Simulation summary

Compound	Symmetry	System	Method	Remark	ΔV/V_0 [%]
trigonal Si5C4Ge	P3m1	at a pressure of 12 GPa	DFT (PBEsol)	doubtful: the cell's symmetry or starting geometry may have kept it from a lower structure	-10.29
anatase titanium dioxide	-	at a pressure of 3 GPa	DFT (PBEsol)	-	-1.627
tetragonal GaAl3S4	I-42m	at a pressure of 2.5 GPa	DFT (PBEsol)	-	-6.261
trigonal CaZn2Sb2	P-3m1	at a pressure of 1.5 GPa	r2SCAN meta-GGA	-	-2.800
tetragonal Li2TiMoO6	P4/mmm	at a pressure of 10 GPa	DFT (PBE)	-	-4.931
trigonal In2Ga6Te3Se5	P3m1	at a pressure of 0.5 GPa	r2SCAN+D3(BJ)	-	-1.865
trigonal La2YTi3O9	P-3m1	at a pressure of 8 GPa	DFT (PBE)	-	-3.941
rhombohedral Ge3C	R3m	at a pressure of 8 GPa	DFT (PBE)	-	-8.056
tetragonal Sr2TiPbO6	P4/mmm	at a pressure of 3 GPa	DFT (PBE)	-	-2.115
MgInAlO4	R3m	at 4.5 GPa	DFT (PBE)	-	-2.685
trigonal HfW3Mo2N6	P-3m1	at a pressure of 8 GPa	DFT (PBEsol)	-	-2.051
ilmenite-type magnesium titanate	-	at a pressure of 3 GPa	DFT (PBEsol)	-	-1.679
trigonal zinc silicon nitride	P3m1	at a pressure of 4.5 GPa	DFT (PBE)	-	-2.491
tetragonal beryllium sulfate	-	at a pressure of 8 GPa	DFT (PBE)	-	-17.13
Sc2AlP3	P-6m2	at 10 GPa	DFT (PBEsol)	-	-8.111
rhombohedral scandia	R-3c	at a pressure of 6 GPa	DFT (PBEsol)	-	-3.036
CuPt-ordered GaAlAs2	R3m	at a pressure of 2 GPa	r2SCAN meta-GGA	-	-2.518
HfTiN2	P4/mmm	at 2 GPa	DFT (PBEsol)	-	-0.677
hexagonal Y2InGaO6	P-6m2	at a pressure of 8 GPa	DFT (PBEsol)	-	-4.356
Ru4Pt2NiAl7	P4mm	at 6 GPa	r2SCAN meta-GGA	-	-2.648
rhombohedral K2Li2AsBr	R3m	at a pressure of 0.5 GPa	DFT (PBEsol)	-	-3.310
tetragonal yttrium tantalate	P-4m2	at a pressure of 2 GPa	DFT (PBEsol)	-	-1.044
hexagonal WMoN2Br2	P-6m2	at a pressure of 15 GPa	PBE+D3(BJ)	-	-10.07
Zn2SSe	P3m1	at 2 GPa	DFT (PBE)	-	-2.964